HSE06 run on SnGePt2O8 [Immm, orthorhombic] (remark: doubtful: the cell and its end members may not have kept one structure) finished: formation energy referenced to the Cmmm phases of SnPtO4 and GePtO4 = 14.72 meV per atom